First-principles data

(11-20)-oriented PbGeCSi surface in No. 160, thickness t = 7.6 Å
functional: GGA-PBE
remark: doubtful
density of states within about 0.2 eV of the Fermi level: 0.152 states/eV per atom

(100)-oriented MnP-type nickel monosilicide surface, thickness t = 5.1 Å
functional: GGA-PBEsol
density of states within about 0.2 eV of the Fermi level: 0.728 states/eV per atom

(110)-oriented copper surface, thickness t = 9.0 Å
functional: GGA-PBEsol
density of states within about 0.2 eV of the Fermi level: 0.352 states/eV per atom

(001)-oriented low-temperature Ni3Sn2 surface, thickness t = 8.2 Å
functional: r²SCAN
density of states within about 0.2 eV of the Fermi level: 0.678 states/eV per atom

CoAuSe4 in P21/c, (010) surface, 6.0 Å film
functional: GGA-PBE
remark: doubtful
density of states within about 0.2 eV of the Fermi level: 0.522 states/eV per atom

HfTa in R-3m, (11-20) surface, 7.6 Å film
functional: r²SCAN
density of states within about 0.2 eV of the Fermi level: 1.337 states/eV per atom

Cu2TlTe2 in I4/mmm, (101) surface, 3.9 Å film
functional: r²SCAN
density of states within about 0.2 eV of the Fermi level: 0.261 states/eV per atom

(11-20)-oriented ordered Hf0.5Zr0.5RuSb surface in No. 160, thickness t = 8.8 Å
functional: GGA-PBEsol
density of states within about 0.2 eV of the Fermi level: 0.841 states/eV per atom

(001)-oriented chromium diantimonide surface in No. 58, thickness t = 4.7 Å
functional: GGA-PBEsol
density of states within about 0.2 eV of the Fermi level: 0.507 states/eV per atom
spin polarisation near the Fermi level: 47.19 %
largest spin moment on one atom: 3.449 μB

(110)-oriented PtNiCuZn surface in No. 25, thickness t = 6.5 Å
functional: GGA-PBE
remark: doubtful
density of states within about 0.2 eV of the Fermi level: 0.749 states/eV per atom

pyrite-type SiP2 in Pa-3, (001) surface, 8.5 Å film
functional: GGA-PBE
density of states within about 0.2 eV of the Fermi level: 0.083 states/eV per atom

(010)-oriented ordered W0.5Mo0.5 surface in No. 65, thickness t = 8.9 Å
functional: LDA
density of states within about 0.2 eV of the Fermi level: 0.828 states/eV per atom

(110)-oriented bcc indium surface, thickness t = 10.5 Å
functional: GGA-PBE
remark: doubtful
density of states within about 0.2 eV of the Fermi level: 0.515 states/eV per atom

dhcp aluminum
functional: GGA-PBE
density of states within about 0.2 eV of the Fermi level: 0.405 states/eV per atom
mean Fermi velocity: 13.02 10⁵ m/s

(11-20)-oriented ordered Zr0.5Ti0.5N surface in No. 166, thickness t = 4.6 Å
functional: LDA
remark: doubtful
density of states within about 0.2 eV of the Fermi level: 0.536 states/eV per atom

(11-20)-oriented Ru2Ni surface in No. 164, thickness t = 6.6 Å
functional: AM05
density of states within about 0.2 eV of the Fermi level: 1.415 states/eV per atom

boron nitride, thin film exposing the (110) face, roughly 8 Å in thickness, outermost B sites occupied by In
functional: LDA
density of states within about 0.2 eV of the Fermi level: 0.264 states/eV per atom

(11-20)-oriented Ge3C surface in No. 156, thickness t = 9.0 Å
functional: GGA-PBE
density of states within about 0.2 eV of the Fermi level: 0.176 states/eV per atom

LiZn, thin film exposing the (111) face, roughly 11 Å in thickness, outermost Li sites occupied by Au
functional: GGA-PBE
density of states within about 0.2 eV of the Fermi level: 0.310 states/eV per atom

Pt2GeSi in Pmn21
functional: GGA-PBEsol
density of states within about 0.2 eV of the Fermi level: 0.243 states/eV per atom

titanium, thin film exposing the (0001) face, ≈9-Å-thick layer
functional: GGA-PBE
density of states within about 0.2 eV of the Fermi level: 1.671 states/eV per atom

(10-10)-oriented CuZn surface in No. 166, thickness t = 6.0 Å
functional: rev-vdW-DF2
remark: doubtful
density of states within about 0.2 eV of the Fermi level: 0.349 states/eV per atom

(10-10)-oriented NiAs-type chromium antimonide surface in No. 194, thickness t = 6.8 Å
functional: GGA-PBE
density of states within about 0.2 eV of the Fermi level: 0.443 states/eV per atom
spin polarisation near the Fermi level: 65.87 %
largest spin moment on one atom: 3.497 μB

(010)-oriented TiIrO4 surface in No. 65, thickness t = 12.9 Å
functional: GGA-PBEsol
density of states within about 0.2 eV of the Fermi level: 0.476 states/eV per atom